bond-breaking step that turns adsorbed CH₂C into adsorbed CHC plus hydrogen adatom on N/Ti-terminated TiN(100) by harmonic transition-state theory on RPBE//rev-vdW-DF2 → log₁₀ of the forward rate constant kf (s⁻¹) at 200 °C 0.6, log₁₀ of the forward rate constant kf (s⁻¹) at 300 °C 3.0, log₁₀ of the forward rate constant kf (s⁻¹) at 400 °C 4.6, log10 of the reverse rate constant in s⁻¹ at 300 °C, per site at unit coverages 5.4
removal of one fluorine atom from an isolated ZrHF molecule to leave ZrH by B2GP-PLYP-D3(BJ)//ωB97X-D3(BJ) (remark: not checked against measurements; a ground state's spin is unsure) → ΔE_diss(0 K) 6.82 eV
the gas-phase dissociative ionization e⁻ + Ta(NEt2)2 → Ta(NEt2) + NEt2⁺ (rearranged) + 2 e⁻ by PBE0-D3(BJ)//ωB97X-D3(BJ) (remark: not checked against measurements) → thermodynamic threshold (T = 0 K) 9.07 eV
reaction Ru(acac)3* → Ru(acac)2* + acac* on Ru(0001) precovered with 0.6 acac per nm², 1.59 nm² cell, acac: acetylacetonate by rev-vdW-DF2 (remark: the barrier may be too high, as the path starts above the reactants' lowest state; DFT didn't follow the whole path) → breaking Ru-O bond distance at the TS 2.08 Å, rigid-slab imaginary frequency at the first-order saddle point, given as a positive number 47 cm⁻¹, q_Bader(ads) at the TS -1.35 e, zero-point vibrational energy correction to the forward reaction barrier 0.00 eV
substitution equilibrium [Fe(H₂O)₆]³⁺ + I⁻ ⇄ [FeI(H₂O)₅]²⁺ + H₂O in aqueous medium by PBE0-D3(BJ)/SMD//B3LYP-D4 with no outer waters (remark: the same calculation in ωB97M-V/SMD missed its lab check; the method's mean absolute error on like measurements is 8.8 log units) → log₁₀ K_bind (25 °C) 9.2
zincblende gallium(III) antimonide, interstitial chlorine, at the chemical-potential limit giving the lowest formation energy, Δμ(Cl) = -1.68 eV (elemental reference) by r²SCAN+rVV10 with HSE06 band edges (remark: an unsure finite-size correction; a lower state may be missing; not converged with the cell's size; not checked against measurements) → E_form at the VBM (q = +1) 2.03 eV, defect formation energy with EF halfway between the VBM and CBM 2.47 eV
uncovered (110) face of molybdenum, surface Mo atom (bonded to H and 10 Mo; level with the adsorbate-free surface's top heavy atom; one of 2 alike) beside reacted SiH3(NiPr2) (split into C6H16NSi (on Mo) and H (on Mo)), coverage = 0.89/nm2 by PBEsol ΔSCF on r²SCAN+rVV10 geometries (remark: its lab check passed, but had no case like this; other products may be lower) → Mo 3d5/2 core-electron binding energy (CEBE) from EF on a scale anchored to one measured line 227.70 eV, Mo 3d5/2 CLS relative to the substrate component -0.20 eV
SiFI₂ adsorbed on the Si-terminated CoSi₂(111) surface by RPBE//rev-vdW-DF2 (remark: the same calculation in rev-vdW-DF2 missed its lab check) → formation energy with HF(g), SiH₄(g), HI(g) and H₂(g) as reference species -2.62 eV
gas-phase reaction GaCl2(OMe) → GaHCl2 + HCHO by ωB97M-V//PBE0-D3(BJ) (remark: not checked against measurements) → reaction enthalpy at 298 K 122.5 kJ/mol, Gibbs free energy of reaction at 298 K and 1 bar 79 kJ/mol, Gibbs free energy of reaction at 500 K and 1 bar 47 kJ/mol, Gibbs free energy of reaction at 700 K and 1 bar 16 kJ/mol
wurtzite aluminium nitride, aluminum-site erbium, charge state 0, defect concentration 1×10²⁰ cm⁻³, orientational average by PBEsol (partly with r²SCAN force constants) + T-matrix and Boltzmann transport (remark: the same calculation in r2SCAN missed its lab check) → lattice thermal conductivity at 300 K with defect scattering from the mass difference only 115 W m-1 K-1, lattice thermal conductivity κL at 300 K including only the force-constant perturbation of the defect 174 W m-1 K-1
gaseous MgCl(OMe), name: chloro(methoxo)magnesium by binary-encounter-Bethe (BEB) theory on Hartree-Fock orbitals with an ωB97M-V threshold (remark: not checked against measurements) → electron-impact TICS at 10 eV 0.00701 Å², electron-impact TICS at 12 eV 0.413 Å², electron-impact TICS at 15 eV 1.78 Å², electron-impact TICS at 20 eV 4.20 Å², electron-impact TICS at 30 eV 7.43 Å², electron-impact TICS at 50 eV 9.98 Å²
monoclinic (P21/c) ZrO2 with La on 6.25% of the cation sites, Y on 6.25% of the cation sites and compensating vacancies on 3.12% of the O sites, stress-free, one quasi-random Zr28La2Y2O62 cell by GGA-PBEsol (remark: not checked against measurements) → smallest pseudocubic lattice constant 5.179 Å, intermediate-length cell edge in the pseudocubic setting 5.239 Å, max(apc, bpc, cpc) 5.317 Å
gas-phase negative ion formation via e⁻ + IrH₂Cl₂ → IrH₂Cl⁻ + Cl by PBE0-D3(BJ)//ωB97X-D3(BJ) (remark: not checked against measurements) → thermodynamic threshold (T = 0 K) 1.06 eV
CH3 adsorbed on Ir(111) precovered with 1.9 (EtCp) per nm², 1.61 nm² cell by rev-vdW-DF2 → net Bader charge of the adsorbate -0.17 e, change in work function due to adsorption 0.07 eV, highest adsorbate normal-mode frequency (harmonic approximation) 3001 cm⁻¹
dried amorphous SiO2, with strained, exposed Si and 1.4 free OH per nm², C atom (in CH3O; bonded to 3 H and O) of reacted SiPh(OMe)3 (split into C8H11O2Si (on O) and CH3O (on Si)), coverage 0.69 per nm² by r²SCAN+rVV10 (remark: one small patch, and a learned potential made the glass; the surface is metastable, as it has a lower form; other products may be lower) → bonded C–H distance 1.09 Å, bonded C–O distance 1.43 Å, height above the topmost non-hydrogen atom of the adsorbate-free surface 1.1 Å
Pt on Mo's site in free-standing monolayer 2H-MoSe2 by HSE (remark: may be a broken-symmetry spin state; such sites, shapes and spins missed their lab check) → N_↑ − N_↓ (q = -1) 1 Bohr magnetons, N_↑ − N_↓ (q = -2) 0.0 Bohr magnetons
RuAl (ruthenium monoaluminide) in Pm-3m, free-standing (110) nanofilm (thickness 2.95 nm), 14-atomic-layer slab, ordered H adsorption on the top side at a coverage of 7.9 × 10¹⁴ atoms/cm², conduction along [1-10] at 300 K by r²SCAN (remark: not checked against measurements; a slightly lower magnetic state may exist) → width-normalized ballistic conductance 32.7 G₀/nm, ballistic conductance per unit area 0.859 ×10¹⁵ S/m², ballistic G/A as a fraction of the bulk value 0.631, electrical conductivity normalized to the bulk value for the same constant relaxation time 0.534
LaF₃ (0001), reaction LaH2* + F* + SiH4(g) → LaH3* + SiH3F(g) at a top La atom (originally bonded to 9 F), 1.33 nm² supercell by rev-vdW-DF2//r²SCAN+rVV10 (remark: not checked against measurements) → ΔE_uptake of the ligand 1.17 eV
dissociative electron ionisation of an isolated SnCl₃(OSiH₃) molecule into SnCl₃⁺, neutral SiH₃O and 2 outgoing electrons by ωB97M-V//ωB97X-D3(BJ) (remark: not checked against measurements) → thermodynamic threshold (T = 0 K) 12.44 eV
interstitial Ru impurity in hydrogenated silicon carbonitride dielectric (amorphous SiCN:H, [H] = 21 at.%), charge 0 e, most stable site in each amorphous cell, cell-averaged by r²SCAN (remark: this method missed its lab check; the glass is a bond-switching model; the guest binds to a flaw of the glass in some cells) → distance from Ru to its nearest neighbor 1.77 Å
bare α-Al2O3(0001), intact adsorbed EtOH, coverage 0.73 per nm² by r²SCAN on r²SCAN+rVV10 geometries → vacuum level (VL) shift due to the adsorbate, referenced to the adsorbate-free surface -0.53 eV
beta-trisilicon tetranitride in P6₃/m, silicon interstitial, charge -3, spin 1/2, about C3h symmetry, nucleus: Si with 4 N at 1.81 to 1.94 Å and 1 Si at 2.34 Å, 2.34 Å from the atom with the most spin, mean of 3 alike by DD-PBE0 on HSE06 geometries (remark: the isotropic part lacks core polarization) → ²⁹Si isotropic hyperfine coupling constant 30.9 MHz, axial component b of the ²⁹Si hyperfine tensor (A∥ = a + 2b) 1.64 MHz
amorphous ternary oxide containing gallium and zinc in a mole ratio of 2 to 1, O atom (bonded to 2 Ga and 1 Zn; 3.62 Å from the defect) at interstitial H (charge +1; as a hydroxyl; nearest metals Zn at 2.3 Å, Ga at 2.4 Å, Zn at 2.6 Å, Zn at 2.8 Å and Ga at 3.1 Å) by r²SCAN (remark: such values missed their lab check; a learned potential made the glass) → C_Q (e²qQ/h) of ¹⁷O 5.49 MHz, EFG tensor asymmetry 0.47
gas-phase dissociative electron attachment e⁻ + SMe → H2CS + H⁻, parent molecule: methanethiyl radical by CCSD(T)//ωB97X-D3(BJ) (remark: not checked against measurements) → thermodynamic threshold (T = 0 K) 1.45 eV
reaction of [Al(H₂O)₆]³⁺ with NH₂OH in water to yield [Al(NH₂OH)(H₂O)₅]³⁺ and H₂O, ligand, in any protonation state: hydroxylamine by PBE0-D3(BJ)/SMD//B3LYP-D4 with 12 explicit outer waters (remark: the same calculation in ωB97M-V/SMD missed its lab check; the method's mean absolute error on like measurements is 2.2 log units) → log₁₀ K_bind (25 °C) 4.9
gaseous [Hf(NH2)4]2 by PBE0-D3(BJ) → dipole moment μ 1.82 D, HOMO level -6.39 eV, computed HOMO–LUMO gap 5.77 eV, ZPVE 532.5 kJ/mol, standard molar entropy at 298 K 594 J/(mol K), strongest infrared absorption peak, harmonic wavenumber 629 cm⁻¹
reaction [Ga(C₃H₄N₂)(H₂O)₅]³⁺ ⇌ [Ga(C₃H₄N₂)(OH)(H₂O)₄]²⁺ + H⁺ in aqueous solution, ligand, in any protonation state: imidazole by r²SCAN-D4/SMD//B3LYP-D4 with 12 explicit outer waters (remark: the same calculation in ωB97M-V/SMD missed its lab check; the method's mean absolute error on like measurements is 2.6 log units) → pK_a at 25 °C 0.3
amorphous InGaZnO_x (In/Ga/Zn molar ratio 5/1/3), O atom (bonded to 1 In and 2 Zn; to 2 In and 2 Zn without the defect; 2.81 Å from the defect) at interstitial H (charge -1; as a hydroxyl; nearest metals Zn at 2.4 Å, Zn at 2.5 Å, In at 2.5 Å, In at 2.9 Å and In at 3.3 Å) by r²SCAN (remark: such values missed their lab check; a learned potential made the glass; it may ionize in a larger cell; metals trap two of the electrons, and in HSE06 such forms are almost never as stable as charge +1; includes a lasting rearrangement of the glass) → C_Q (e²qQ/h) of ¹⁷O -3.19 MHz, EFG tensor asymmetry 0.88
amorphous In-Zn oxide (In:Zn = 1:3), O atom (bonded to 1 In and 3 Zn; 3.10 Å from the defect) at an O vacancy (charge +2; the missing O was bonded to 2 In and 2 Zn; nearest metals Zn at 1.8 Å, Zn at 2.4 Å, In at 2.6 Å, Zn at 2.6 Å and In at 2.7 Å) by r²SCAN (remark: such values missed their lab check; a learned potential made the glass) → C_Q (e²qQ/h) of ¹⁷O -0.90 MHz, EFG tensor asymmetry 0.82
parallel bilayer of HfS2 on H-MoTe2 sliding from AbA BcA to AbA CaB stacking, anion positions in capital letters, lowest plane first, strained to remove the lattice mismatch by r²SCAN+rVV10 (remark: not checked against measurements; rough, as the gap is nearly or fully closed) → peak interlayer shear stress (out of AbA BcA stacking) 490 MPa
c-indium sesquioxide, interstitial nitrogen, charge +1, spin 1, about C1 symmetry, nucleus: O with 4 In at 2.17 to 2.23 Å, 2.72 Å from the atom with the most spin by PBEsol on HSE06 geometries (remark: the sign means little, as η is near 1) → CQ(¹⁷O) -1.33 MHz
h-BN in P63/mmc, vacancy of B next to interstitial H, at the measured lattice, charge -1, spin 1/2, about C2v symmetry, nucleus: B with 3 N at 1.41 to 1.48 Å, 1.41 Å from the atom with the most spin, mean of 2 alike by HSE → nuclear quadrupole coupling constant of ¹¹B 3.45 MHz, asymmetry parameter of the electric-field-gradient (EFG) tensor 0.30, Voronoi atomic spin population ρ 0.012 electrons, integrated s spin density inside the atomic PAW sphere 0.002 electrons, spin-up minus spin-down p occupation in the atom's PAW sphere 0.005 electrons